α-cristobalite SiO2(101) with a single-silanol density of 4.9 nm⁻², band of the Si-O stretch of OH bonded to Si (mixed with the bend of OH bonded to Si; motion of the slab's own bonds; 6 modes per cell) at the reacting site before the step O-H* + SiMe3(OEt) → O-SiMe2(OEt)* + CH4, cell area 1.6 nm² by r²SCAN+rVV10 (remark: such values missed their lab check in r2SCAN+rVV10) → intensity-weighted band center in the harmonic approximation 916 1/cm, vibrational wavenumber in the harmonic approximation with hydrogen exchanged for deuterium 879 1/cm